Calculations on trigonal CoAgCu (No. 156) (-1.5% biaxial strain parallel to (0001)) with PBEsol yield a density of states within about 0.4 eV of the Fermi level of 0.815 states/eV per atom, a largest spin moment on one atom of 1.731 μB and an energy relative to the unstrained cell of 7.633 meV/atom. With PBE+D4, we obtain for Al4PAs2Sb (Pmm2) (+1.6% uniaxial strain along [100]) a volume of 23.7 Å³ per atom. Calculations on orthorhombic chromium niobate (CrNbO4) (No. 44) with PBEsol yield a hole mass (harmonic mean over directions) of 1.773 m_e and a largest spin moment on one atom of 2.617 μB. Calculations on rhombohedral scandium aluminate (ScAlO3) (No. 161) with PBE yield a calculated band gap of 4.77 eV.